crystal & symmetry & functional & cell volume per atom [Å³/atom] \\
\hline
hexagonal Li$_{2}$ReI$_{6}$ & P$\bar{6}$2m & r²SCAN+rVV10 & 31.7 \\